r²SCAN predicts that Sb diffusing by the vacancy mechanism in cubic scandium trialuminide (Pm3̄m, #221) (substituting for Al, as a complex with a vacant Al site) has a Bader charge of Sb (at the transition state) of -1.54 e, a magnetic moment of Sb (at the transition state) of 0 μB, a relaxation volume (at the transition state) of 10.1 Å³, a shortest Sb-Sc distance (at the transition state) of 2.87 Å and a shortest Sb-Al distance (at the transition state) of 2.95 Å. r²SCAN gives Sb migration by the interstitial mechanism in Ta4N5 (I4/m) a Bader charge of Sb (in the lowest state) of 2.05 e, a magnetic moment of Sb (in the lowest state) of 0 μB, a relaxation volume (in the lowest state) of 13.4 Å³ and a shortest Sb-N distance (in the lowest state) of 2.04 Å. r²SCAN predicts that an excess Sb atom in non-crystalline Ru₅₀Ta₅₀ (relaxation started from the biggest holes in the network, averaged over sites) (remark: a learned potential made the glass) has a Bader charge of Sb (at the easiest hop's saddle) of -0.34 e, a Bader volume of Sb (at the easiest hop's saddle) of 19.8 Å³, a magnetic moment of Sb (at the easiest hop's saddle) of 0 μB and a distance from Sb to its nearest atom (at the easiest hop's saddle) of 2.53 Å. r²SCAN predicts that an added Sb atom in TiN (Fm-3m) (having taken the site of one N, which it pushed off) has a Bader charge of Sb of -0.88 e, a magnetic moment of Sb of 0 μB, a relaxation volume of 32.8 Å³, a shortest Sb-Ti distance of 2.42 Å and a shortest Sb-N distance of 2.84 Å. r²SCAN predicts that Sb on C's site in Ti2CN (I41/amd) (an ordered alloy) has a Bader charge of Sb of -0.76 e, a magnetic moment of Sb of 0 μB, a relaxation volume of 21.0 Å³, a shortest Sb-Ti distance of 2.41 Å, a shortest Sb-N distance of 3.06 Å and a shortest Sb-C distance of 3.06 Å. r²SCAN gives a Sb substitutional on Al in cubic purple plague (Fm3̄m, #225) a Bader charge of Sb of 0.12 e, a magnetic moment of Sb of 0 μB, a relaxation volume of 9.7 Å³, a shortest Sb-Au distance of 2.71 Å and a shortest Sb-Al distance of 3.09 Å. r²SCAN gives Sb diffusing by the vacancy mechanism in hexagonal zirconium diboride (P6/mmm, #191) (substituting for Zr, as a complex with a vacant Zr site) a Bader charge of Sb (at the transition state) of 0.47 e, a magnetic moment of Sb (at the transition state) of 0 μB, a relaxation volume (at the transition state) of 6.5 Å³, a shortest Sb-B distance (at the transition state) of 2.39 Å and a shortest Sb-Zr distance (at the transition state) of 2.66 Å.